- gas-phase reaction MoCp(CO)2(NO) → MoCp(CO)2 + NO: CCSD(T)//PBE0-D3(BJ) (remark: not checked against measurements; a ground state's spin is unsure) bond dissociation enthalpy at 298 K 350.1 kJ/mol
- gaseous IrMeF3, name: trifluoro(methyl)iridium: CCSD(T)//ωB97X-D3(BJ) (remark: not checked against measurements; a ground state's spin is unsure; spin-contaminated) vertical ionization energy 10.90 eV
- GaMe adsorbed on bare Cu(111), coverage 1.14 per nm², intact: vdW-DF2 shortest bond from adsorbate Ga to surface Cu 2.50 Å
- amorphous indium gallium zinc oxide with an atomic ratio of In:Ga:Zn = 3:1:2, In atom (bonded to 5 O at 2.07 to 2.16 Å), defect-free, quenched sample 2: HSE06 on r2SCAN geometries (remark: such values missed their lab check, which had only other elements; a learned potential made the glass) quadrupole coupling C_Q of ¹¹⁵In -177 MHz
- diamond cubic Si (#227), substitutional Nb atom (NbSi), charge -1, spin 1, about Td symmetry: hybrid DFT (HSE06) net spin on all the Nb atoms 1.46 electrons, net spin on all the Si atoms 0.54 electrons
- amorphous InGaZnO4 with a low mass density of 5.24 g cm⁻³, Zn atom (bonded to 4 O; 3.69 Å from the defect) at interstitial H (charge -1; as H on metal; nearest metals In at 1.8 Å, In at 2.9 Å, Zn at 3.3 Å, In at 3.4 Å and Zn at 3.5 Å): HSE06 on r2SCAN geometries (remark: such values missed their lab check; a learned potential made the glass; usually not the lowest form at this charge) quadrupole coupling C_Q of ⁶⁷Zn 20.8 MHz
- gas-phase reaction GaMeCl2 → GaMeCl + Cl: a collision-limit estimate on CCSD(T)//PBE0-D3(BJ) (remark: not checked against measurements) log10 of an upper bound on the high-pressure rate constant in s⁻¹ (200 °C) -30.2, log10 of an upper bound on the high-pressure rate constant in s⁻¹ (300 °C) -22.0, log10 of an upper bound on the high-pressure rate constant in s⁻¹ (400 °C) -16.2
- gaseous dichlorodioxotungsten (WO2Cl2), O atom (bonded to W; one of 2 alike), isolated molecule: RPBE ΔSCF on r2SCAN+rVV10 geometries (remark: its lab check passed, but lacked some of these elements) core-level O 1s binding energy (from the vacuum level, calibrated to one measured line) 537.99 eV, core-level O 1s binding-energy shift (relative to O bonded to 2 H in gaseous H2O) -1.91 eV
- amorphous indium gallium zinc oxide with an atomic ratio of In:Ga:Zn = 4:2:3, O atom (bonded to 3 In; 3.65 Å from the defect) at an O vacancy (charge +2; the missing O was bonded to 1 In, 1 Ga and 1 Zn; nearest metals Zn at 2.1 Å, Ga at 2.4 Å, In at 2.5 Å, In at 3.0 Å and Zn at 3.0 Å): DFT (r2SCAN) (remark: not checked against measurements; a learned potential made the glass; without the cell's charged background, about 0.2 eV higher per unit of positive charge; with the core hole its sign may differ) initial-state O 1s binding-energy shift (relative to its element's mean in the defect-free film) -0.45 eV, initial-state O 1s binding-energy shift (relative to the same atom without the defect) 0.04 eV
- amorphous Al2O3 layer between (110)-oriented molybdenum electrodes with an additional 6.2 oxygen atoms per square nanometre, Mo atom (bonded to 1 O at 2.01 Å and 10 Mo at 2.62 to 3.25 Å; in the electrode's outer plane) in a stack: DFT (r2SCAN) (remark: one small model of the interface; the stack has a lower, rebuilt form) Bader charge of Mo (ground state) 0.33 e
- amorphous Si3N4 with 4.3 NH2 and 4.3 NH per nm², trihydrido(trimethylamine)aluminium adsorbed, 1.16 nm² cell: ωB97M-V//r2SCAN+rVV10 (remark: not checked against measurements; one patch of a glass that a learned potential made; the slab has a lower form) molecular adsorption energy (negative if bound) -1.16 eV
- the aqueous cleavage of the Si-N bond of Si(NH2)F2-NHSiH3 (a cluster model of silicon nitride) by H3PO4, 3 further explicit waters, etchant at 1 mol/L, associative path: ωB97M-V/SMD//B3LYP-D4 (remark: this method missed its lab check) electronic energy of the fourth transition state relative to the separated reactants (2 H transfers) -137.9 kJ/mol, electronic energy of the fourth intermediate relative to the separated reactants (adduct) -159.8 kJ/mol, electronic energy of the fifth transition state relative to the separated reactants (Si-N breaks) -103.8 kJ/mol, electronic energy of the product complex relative to the separated reactants -145.9 kJ/mol
- a free-standing (110) film of 6 cation layers cut from tetragonal (P42/nmc) Hf0.5Zr0.5O2, indexed on a 3.6 × 3.6 × 5.2 Å cell, Hf and Zr in alternate planes, with 2 HCl taken up on each face per 26 Å² cell: one-shot HSE06 on r2SCAN+rVV10 orbitals and geometries (remark: not checked against measurements) energy of the crystal that it was cut from relative to the bulk monoclinic (P21/c) phase 125.9 meV per cation
- IrAl (#221), randomly located iridium vacancy defects (V_Ir), 2.8 per 100 lattice sites, or 6% of the Ir sites: DFT-PBEsol typical distance from Ir to the nearest Ir 2.96 Å, typical distance from Ir to the nearest Al 2.57 Å, typical distance from Al to the nearest Al 2.96 Å
- Nb (Im-3m), interstitial O: RPBE (remark: not checked against measurements) formation energy relative to that of O's most stable site 0.00 eV
- product complex of the gas-phase ligand exchange Sc(MeCp)3 + AlH3 → ScH(MeCp)2 + AlH2(MeCp), singlet: ωB97X-D3(BJ) Sc-C distance (bond that the reaction breaks) 4.20 Å, Sc-C Mayer bond order (bond that the reaction breaks) 0.00, Al-H distance (bond that the reaction breaks) 1.70 Å, Al-H Mayer bond order (bond that the reaction breaks) 0.55, Sc-H distance (bond that the reaction forms) 1.97 Å, Sc-H Mayer bond order (bond that the reaction forms) 0.40
- CpH adsorbed on Co/Si-terminated CoSi2(110): r2SCAN+rVV10//rev-vdW-DF2 (remark: the same calculation in rev-vdW-DF2 missed its lab check) adsorption energy (negative if bound) -1.90 eV, formation energy (against CH4(g) and H2(g)) 4.86 eV
- zinc-blende SiGe, Sb hopping between interstitial positions, an ordered alloy, path: the lowest for long-range travel within one plane, charge -1: DFT (r2SCAN) (remark: a rival form or path lies close; not checked against measurements) lowest principal value of the saddle's elastic dipole less the ground state's orientation average (positive if it expands the crystal) -6.0 eV, middle principal value of the saddle's elastic dipole less the ground state's orientation average (positive if it expands the crystal) 0.2 eV, highest principal value of the saddle's elastic dipole less the ground state's orientation average (positive if it expands the crystal) 9.4 eV
- SrHfO3 (perovskite), (001) film at 0% biaxial strain, space group Pnma, pseudocubic axes a ≤ b, single domain at 0 K and fixed strain: DFT-PBEsol (remark: not checked against measurements) mean static permittivity 30.2, static permittivity normal to the film 29.3, static permittivity along a 29.1, static permittivity along b 32.0, static permittivity along c 29.3
- vacancy-compensated Ca-doped HfO2 (monoclinic, P21/c) with 3.12% Ca on cation sites and 1.56% vacancies on O sites, clamped to the polar phase's (001) plane at +1% biaxial strain, in its own lowest orientation, one quasi-random Hf31CaO63 cell: HSE06 on r2SCAN+rVV10 geometries (remark: not checked against measurements) calculated band gap (counting any defect levels) 5.45 eV
- Mo(NH)F* → MoNF* + H* on the Mo/N-terminated β-Mo2N(001) surface: r2SCAN+rVV10//rev-vdW-DF2 (remark: this method puts whole depositions too far uphill) reaction energy (each species adsorbed separately) 0.20 eV
- PF adsorbed on Mo(110): optB88-vdW//rev-vdW-DF2 (remark: the same calculation in rev-vdW-DF2 missed its lab check; some starts fell apart, so it may be short-lived) formation energy (against HF(g), PH3(g) and H2(g)) -2.64 eV
- clean platinum (111) surface, reaction Ru(tmm)(CO)3 → C7H5O3Ru* + H* (by C-H scission; Ru(tmm)(CO)3 = tricarbonyl(trimethylenemethane)ruthenium) at a full inhibitor layer of aniline (bound by aniline → aniline*; 1.8 per nm²), 1.67 nm² cell, gas at 10 Pa: transition-state theory on r2SCAN+rVV10 (remark: not checked against measurements; from a constrained structure, not a true saddle; no path to this product was searched; the inhibitors move aside, over an unknown barrier; the top may be a constrained point on the way into the layer; with estimated vibrations) log10 of the net rate per site in s⁻¹, ignoring competing reactions (150 °C) -0.9, log10 of the net rate per site in s⁻¹, ignoring competing reactions (250 °C) -1.1, log10 of the net rate per site in s⁻¹, ignoring competing reactions (350 °C) -1.1
- amorphous In-Ga oxide (In:Ga = 3:1), O atom (neighbours Ga at 1.81 Å (which has 3 O), Ga at 1.90 Å (5 O), In at 2.28 Å (6 O); 2.92 Å from the defect) at an O vacancy (charge +1; the missing O was bonded to 2 In and 1 Ga; nearest metals Ga at 2.0 Å, In at 2.3 Å, In at 2.4 Å, Ga at 2.9 Å and In at 3.5 Å): DFT (r2SCAN) (remark: a learned potential made the glass; it may ionize in a larger cell; this form is never the stable one in HSE06) net s spin on the atom (in its PAW sphere) 0.004 electrons, net p spin on the atom (in its PAW sphere) 0.027 electrons
- the reaction WHCp2* → WH(Cp)* + (Cp)* on W(110): rev-vdW-DF2 W-C distance in the transition state (breaking bond) 2.86 Å, magnitude of the transition state's imaginary frequency (rigid slab) 80 cm-1, net Bader charge on the adsorbate in the transition state -1.38 e, zero-point correction to the forward barrier 0.02 eV
- Si dangling bond (backed by two O and one Ge) near the interface of SiO2 on Ge(001), 1.1 Å into the amorphous SiO2 from interface 2, total charge 0, reaction: Si-H → bare Si + H in a nearby bond: DFT (r2SCAN) (remark: one path at one site in one model; the same calculation in HSE06 missed its lab check) reaction energy (final less initial state) 2.38 eV
- tetragonal P42/nmc phase of HfO2 with La (3.12% of cation sites) and Sc (3.12% of cation sites), charge-balanced by vacancies on 1.56% of the O sublattice, stress-free, one quasi-random Hf30LaScO63 cell: r2SCAN+rVV10 (remark: not checked against measurements; the tetragonal cell is distorted, and is tetragonal only on average) mean optical permittivity 4.73
- gas-phase ion-pair formation e⁻ + AlMe(NMe2)2 → AlMe(NMe2)⁺ + NMe2⁻ + e⁻: r2SCAN-D4//ωB97X-D3(BJ) (remark: not checked against measurements) thermochemical threshold energy at 0 K 9.58 eV
- the fcc Cu(111) / about 10 Å of melt-quenched Ta2ON / fcc Cu(111) junction, the lowest in energy of 3 small samples, listed from the bottom up, close-packed rows parallel, the two leads twinned: DFT (r2SCAN) (remark: a learned potential made the glass) net Bader charge per area of the lower Cu -2.8 e/nm², net Bader charge per area of the Ta2ON 7.1 e/nm², net Bader charge per area of the upper Cu -4.2 e/nm²
- fourth transition state in the aqueous cleavage of the Si-N bond of Si(NH2)3-NH2 (a cluster model of silicon nitride) by HF with acetic acid, 3 further explicit waters, etchant at 1 mol/L, its parts already together, associative path; at this point: H transfer: B3LYP-D4/C-PCM Si-N distance (bond to the leaving group) 1.960 Å, magnitude of the imaginary frequency 606 cm-1
- vacuum-separated ZrO2 (111) slab containing 5 cation planes and constructed from the non-centrosymmetric orthorhombic structure (space group Pca2_1), polar axis c, with 2 × (O replaced by NH) on each face per 46 Å² cell: PBEsol on r2SCAN+rVV10 geometries (remark: not checked against measurements; sensitive to the arrangement of H) vacuum level at the polarization's positive face minus that at its negative face -1.29 eV
- Ge (#227), Cu interstitial at an extrinsic (111) SF, charge +1, relative to its lowest site in the bulk: r2SCAN (VASP) (remark: not checked against measurements) site energy (10.2 Å from the fault's middle, beside 4 Ge) 0.066 eV, site energy (11.5 Å from the fault's middle, beside 6 Ge) 0.007 eV